Crystal; System; Functional; Remark; Result
first intermediate in the aqueous cleavage of the In-O bond of In(OH)2(H2O)-OSi(OH)3 (a cluster model of a silicate of In) by H2O2 (keeping its O-O bond); "3 further explicit waters, etchant at 1 mol/L, a path on which the metal first binds the new group; at this point: with the bond whole and a new group other than water on the metal"; ωB97M-V/SMD//B3LYP-D4; -; "Wiberg bond index of the In–O bond to the leaving group 0.40; IAO partial charge of the central In 1.56 e; net atomic charge of the leaving O from IAO population analysis -1.05 e"
amorphous indium-gallium oxide (2:1 In:Ga); "O atom (neighbours In at 2.05 Å (which has 7 O), In at 2.09 Å (5 O), Ga at 2.11 Å (5 O), In at 2.14 Å (5 O); 2.52 Å from the defect) at interstitial H (charge -1; as H on metal; nearest metals Ga at 1.6 Å, In at 2.1 Å, In at 2.6 Å, In at 3.2 Å and In at 3.5 Å)"; HSE06 ΔSCF on r²SCAN geometries; "not checked against measurements; a learned potential made the glass; usually not the lowest form at this charge; without the cell's charged background, about 0.2 eV higher per unit of positive charge"; ΔBE(O 1s) relative to the O mean in the defect-free film -0.10 eV
sphalerite zinc monoselenide; Al-In pair (Al_Zn–In_Zn), charge state 0; r2SCAN; -; "net Bader charge of one selenium atom located 2.2 Å from the centre of the defect -1.07 e; avg. Bader charge (2 Se sites, 3.1 Å from defect center) -0.82 e; avg. Bader charge (2 Zn sites, 3.4 Å from defect center) 0.80 e; avg. Bader charge (2 Se sites, 3.4 Å from defect center) -1.03 e; net Bader charge of one selenium atom located 3.7 Å from the centre of the defect -0.80 e; net Bader charge of one selenium atom located 4.0 Å from the centre of the defect -0.81 e"
alpha-aluminum(III) oxide; Mg-Y pair (Mg_Al–Y_Al), charge +2, spin 3/2, about C1 symmetry, nucleus: O with 2 Al at 1.91 to 1.92 Å, 1 Mg at 2.00 Å, 1 Y at 2.12 Å and 1 O at 2.18 Å, 2.62 Å from the atom with the most spin; r²SCAN on HSE06 geometries; in a test radical the isotropic part was over 25% off the all-electron value; "Fermi contact hyperfine coupling a_iso of ¹⁷O -25.3 MHz; electron–nuclear dipolar coupling constant T for ¹⁷O (A∥ = A_iso + 2T) -16.0 MHz"
gaseous WF2(NH2); name: amidodifluorotungsten; binary-encounter-Bethe (BEB) theory on G0W0 levels//ωB97X-D3(BJ); "not checked against measurements; a ground state's spin is unsure"; "total cross section for ionization by electron impact at 50 eV 9.96 Å²; total cross section for ionization by electron impact at 70 eV 10.7 Å²; total cross section for ionization by electron impact at 100 eV 10.7 Å²; total cross section for ionization by electron impact at 200 eV 8.94 Å²; total cross section for ionization by electron impact at 500 eV 5.52 Å²; total cross section for ionization by electron impact at 1000 eV 3.42 Å²"
hydroxylated (101) face of α-cristobalite SiO₂ with 4.9 OH nm⁻² present as single silanols; "band of the Si-O stretch of O bonded to La and Si (the lower in wavenumber of 2 such; one mode per cell) at the reacting site before the step La-O-H* + HfCl4 → La-O-HfCl3* + HCl (earlier: LaCp3 binds at O-H and loses Cp as CpH, then H2O replaces the grafted group's Cp with OH, releasing CpH (twice)), cell area 1.6 nm²"; PBEsol; other bonds also changed, which the equation doesn't show; ⟨d⟩ of the stretching bonds 1.588 Å
gaseous Ru(PF3)5; name: pentakis(trifluorophosphine)ruthenium; binary-encounter-Bethe (BEB) theory on Hartree-Fock orbitals with an ωB97M-V threshold; not checked against measurements; "total cross section for ionization by electron impact at 10 eV 0.229 Å²; total cross section for ionization by electron impact at 12 eV 0.750 Å²; total cross section for ionization by electron impact at 15 eV 1.66 Å²; total cross section for ionization by electron impact at 20 eV 3.90 Å²; total cross section for ionization by electron impact at 30 eV 11.8 Å²; total cross section for ionization by electron impact at 50 eV 21.6 Å²"
the reaction SiH3N(CH3)2* → SiH2N(CH3)2* + H* on Si-terminated Mo3Si(110) precovered with 16.3 O per nm²; 1.35 nm² cell; harmonic transition-state theory on rev-vdW-DF2; "this method missed its lab check on clean surfaces' barriers; the surface itself rearranges; the layer rearranges into a lower form than its reference; it may split as it lands; counts from the reactant's rearranged layer; the top may be too high, as its layer is in a higher form than the reactant's; the search may have missed a lower arrangement of the layer; may include a further rebuilding of the surface; may be too fast, as any rise to the separated fragments isn't counted"; "log10 of the forward rate constant in s⁻¹ at 200 °C -0.1; log10 of the forward rate constant in s⁻¹ at 300 °C 2.2; log10 of the forward rate constant in s⁻¹ at 400 °C 3.8"
[Pb(C₆H₄O₇)(H₂O)]²⁻ in aqueous solution; "distorted seesaw, singlet, ligand bound by 1 alcohol O and 2 carboxyl O; ligand, in any protonation state: citrate"; ωB97M-V/SMD//B3LYP-D4 with no outer waters; -; "intrinsic atomic orbital (IAO) charge of the Pb atom 1.22 e; intrinsic atomic orbital charge on the citrate ligand -3.23 e; sum of IAO atomic charges over the coordinated water molecule 0.01 e; max q_IAO(H) 0.407 e"
a free-standing (111) film of 6 cation layers cut from monoclinic (P21/c) Hf0.5Zr0.5O2; Hf and Zr in alternate planes, bare, doped with 1 La for Hf and 1 interstitial H per 49 Å² cell, dopants in the outermost cation layer; one-shot HSE06 on r²SCAN+rVV10 orbitals and geometries; the same calculation in r2SCAN+rVV10 missed its lab check; ΔE_seg referenced to the film's central layers (negative if exothermic) -2.834 eV per La
amorphous gallium-zinc oxide (1:5 Ga:Zn); "Zn atom (bonded to 4 O; 3.64 Å from the defect) at interstitial H (charge -1; as a hydroxyl; nearest metals Zn at 2.4 Å, Zn at 2.5 Å, Zn at 2.5 Å, Zn at 2.8 Å and Zn at 3.1 Å)"; r2SCAN; "not checked against measurements; a learned potential made the glass; it may ionize in a larger cell; metals trap two of the electrons, and in HSE06 such forms are almost never as stable as charge +1; without the cell's charged background, about 0.2 eV higher per unit of positive charge; with the core hole its sign may differ"; "initial-state contribution to the Zn 1s binding energy shift from the average over Zn atoms in the defect-free film -0.19 eV; Zn 1s BE shift (initial state only, same atom, defective minus pristine) 0.13 eV"
Al(CH₃CH(CH₂)CH₃)2I* → Al(CH₃CH(CH₂)CH₃)2* + I* on the Al-terminated Al₃Ti(110) surface; -; harmonic transition-state theory on r²SCAN+rVV10//rev-vdW-DF2; "the same calculation in rev-vdW-DF2 missed its lab check on barriers; no saddle, as the path falls straight to the products; further bonds break past the saddle"; "log10 of the forward rate constant in s⁻¹ at 200 °C 12.6; log10 of the forward rate constant in s⁻¹ at 300 °C 12.6; log10 of the forward rate constant in s⁻¹ at 400 °C 12.5; 300 °C reverse rate constant per site at unit coverages, log10(k/s⁻¹) 10.7"
diamond cubic elemental silicon; Ga-In pair (Ga_Si–In_Si), net spin moment: 1 μB for charge -1, 0 μB for charge -2; DD-r²SCAN; "the pair isn't bound at some charges; such values missed their lab check"; "vertical optical ionization energy, electron to the conduction band, initial charge state -2 0.23 eV; photon energy of vertical emission on hole capture at charge -2, if radiative 0.91 eV"
clean Si₀.₅Ge₀.₅(100)-p(2×2) with buckled dimers; "O atom (bonded to 2 Si of the surface; one of 3 alike) of reacted O3 (split into 3 × O (on Si)), adsorbed at a surface density of 0.82 × 10¹⁴ per cm²"; PBEsol ΔSCF on r²SCAN+rVV10 geometries; "not checked against measurements; one random arrangement of the alloy; other products may be lower"; O 1s core-level shift (CLS) from O bonded to O in the free O₃ molecule -5.72 eV
amorphous In-Ga-Zn oxide (In:Ga:Zn = 1:1:2); "O atom (bonded to 2 Ga and 1 Zn; to 1 Ga and 2 Zn without the defect; 3.13 Å from the defect) at interstitial H (charge -1; as H on metal; nearest metals Ga at 1.6 Å, In at 2.2 Å, Zn at 2.6 Å, Zn at 2.7 Å and Ga at 3.6 Å)"; r2SCAN; "not checked against measurements; a learned potential made the glass; usually not the lowest form at this charge; includes a lasting rearrangement of the glass; without the cell's charged background, about 0.2 eV higher per unit of positive charge; with the core hole its sign may differ"; "initial-state contribution to the O 1s binding energy shift from the average over O atoms in the defect-free film 0.14 eV; O 1s BE shift (initial state only, same atom, defective minus pristine) 0.56 eV"
H–Ge(111) (one Ge–H bond per surface Ge); "band of the antisymmetric C-H stretch of CH3 bonded to N (the lower in wavenumber of 2 such; 9 modes per cell) at the reacting site after the step Ge-H* + Hf(NMe2)4 → Ge-Hf(NMe2)3* + HNMe2, cell area 1.2 nm²"; PBEsol; "not checked against measurements; the product may have lower forms"; infrared intensity I_⊥ (per cell, field perpendicular to the surface plane) 100 km/mol